DFT results

Formula  Symmetry  Case  experimental value  Theory  Remark  Result
C14H14Br2N2OZn  P-1, #2  -  -  DD-RSH-CAM  -  computed band gap 4.39 eV
Na5PO4Te  P4/nmm, #129  -  -  BEEF-vdW  without LO-TO splitting  highest zone-center phonon frequency 994 cm-1
KGaGeO4  I-4  -  -  PBEsol+D3(BJ)  -  computed band gap 3.48 eV
PbHgS2  C2/m  -  -  MACE-MPA-0 (machine-learned potential)  -  volume 24.2 Å³/atom
Ti3Sn2S3Se7  P3m1  -  -  r2SCAN+rVV10  doubtful: the gap is so narrow that the bands may be inverted  hole mass (harmonic mean over directions) 1.214 m_e
MgCuAgI4  Ama2  -  -  GFN1-xTB (tight binding)  -  hole mass (harmonic mean over directions) 0.943 m_e; shear modulus (Hill average) 7.92 GPa; Young's modulus (Hill average) 20.44 GPa; highest zone-centre vibration of the computed cell 265.5 cm⁻¹; energy relative to the I-4 order 7.456 meV/atom; Poisson's ratio (Hill average) 0.290
Ga6AlN2P5  Cm  -  -  r2SCAN meta-GGA  -  computed band gap 1.22 eV
U2Hf  P6/mmm, #191  -  -  MS1  -  volume 19.2 Å³/atom
ZnNi3S4  P-43m, #215  -  -  DFT-LDA  -  formation energy -0.37 eV/atom
Ag2CuIn  P3m1, #156  at 8 GPa  -  GGA-PBEsol  doubtful  density of states within about 0.2 eV of the Fermi level 0.257 states/eV per atom; mean Fermi velocity 10.77 10⁵ m/s
C2CuN2Se2  C2/m, #12  at 2 GPa  -  r2SCAN+D3(BJ)  -  computed band gap 0.00 eV
BaNiSe2O8  R-3, #148  -  -  LAK  -  mean electron effective mass 0.51 m_e
Mn2FeSn3  Cmmm, #65  -  -  HSE06 hybrid DFT  -  computed band gap 0.00 eV
AgMnAuAsTe4  I-4  -  -  r2SCAN meta-GGA  -  computed band gap 0.00 eV
TiTaGaC  P-3m1, #164  -  -  r2SCAN meta-GGA  -  reflectance at 589 nm 47.51 %; refractive index at 589 nm 3.418; extinction coefficient at 589 nm 2.555; refractive index at 193 nm 1.770; extinction coefficient at 193 nm 2.459
TiSe2  R-3m, #166  -  -  MS-PBEl  -  density of states within about 0.2 eV of the Fermi level 0.214 states/eV per atom; mean Fermi velocity 3.676 10⁵ m/s
ordered MgHf0.5Ti0.5N2  P1, #1  -  -  GGA-PBEsol  doubtful: the cells may differ in a second way, such as a distortion that only some of them made, so their differences needn't come from the stated change  mean electron effective mass 0.43 m_e
MoSn3S6Se2  C2/m, #12  at 1 GPa  -  r2SCAN meta-GGA  -  volume 23.5 Å³/atom
CaIrO3-type Al2O3  -  at 4.5 GPa  Al2O3 (α, R-3c) at ambient pressure: band gap 8.8 eV (direct)  HSE06 hybrid DFT  -  computed band gap 6.75 eV
Cr2Br7Cl  Cm  -  -  PBE0-1/3  -  computed band gap 2.75 eV
ordered Zr0.5Ti0.5AsSe  C2/m, #12  -  -  TPSS  doubtful: it includes the strain energy of another functional's geometry  formation energy -1.06 eV/atom
LiCa2AgCl6  R3, #146  -  -  HSEsol  -  computed band gap 5.10 eV
ordered Mg0.5Cd0.5S  P4/mmm, #123  -  -  HSE06 hybrid DFT  -  computed smallest direct gap 2.503 eV; shear modulus (Hill average) 44.43 GPa; Young's modulus (Hill average) 112.7 GPa; elastic constant C11 141.2 GPa; elastic constant C12 50.11 GPa; elastic constant C13 51.61 GPa
FePt2Ni  P4/mmm  +0.75% biaxial strain in the (001) plane  -  HISS  -  density of states within about 0.2 eV of the Fermi level 0.201 states/eV per atom; spin polarisation near the Fermi level -31.09 %; largest spin moment on one atom 3.762 μB
BaBi2HfO6  R3, #146  +1.5% shear strain between [0001] and [1-100]  -  HSE06 hybrid DFT  doubtful  hole mass (harmonic mean over directions) 1.940 m_e
chalcopyrite ZnSiP2  -  +0.8% biaxial strain in the (001) plane  unstrained ZnSiP2 (chalcopyrite, I-42d): band gap 2.07 eV  TASK  -  computed band gap 1.94 eV
WSn2O6  P42/mnm  -  -  DFT-LDA  doubtful: it includes the strain energy of another functional's geometry  formation energy -2.05 eV/atom
Hf6InBi  Pm-3, #200  on the lattice of Ti6InBi  -  GGA-PBEsol  -  Poisson's ratio (Hill average) 0.360; longitudinal speed of sound in a polycrystal 4.487 km/s; transverse speed of sound in a polycrystal 2.096 km/s; elastic Debye temperature 269.7 K
NpPt  Cmcm, #63  -  -  GGA-PBEsol  -  density of states within about 0.2 eV of the Fermi level 3.752 states/eV per atom; mean Fermi velocity 1.030 10⁵ m/s; spin polarisation near the Fermi level 84.16 %; largest spin moment on one atom 3.354 μB
Bi2OS2  P4/nmm, #129  -2.25% biaxial strain in the (001) plane  -  rev-vdW-DF2  -  hole mass (harmonic mean over directions) 0.186 m_e; energy relative to the unstrained cell 13.07 meV/atom; mean in-plane stress, positive in tension -4.162 GPa
ordered Mg0.25Cd0.25Zn0.5O  Pm, #6  -  -  GGA-PBEsol  -  bulk modulus 125 GPa
SrMg3PbN4  P1, #1  Cm order with 36% unlike pairs  -  HSE06 hybrid DFT  -  lattice constant a 12.38 Å; lattice constant b 3.487 Å; lattice constant c 8.745 Å; density 5.368 g/cm³; mean distance to the nearest neighbour 2.144 Å